* Cu$_6$Cd$_3$MgSi$_2$ [#156]: r²SCAN mixing enthalpy with respect to P63/mmc Mg$_2$Cu$_3$Si and P63/mmc Cd$_2$Cu$_3$Si -5.822 meV/atom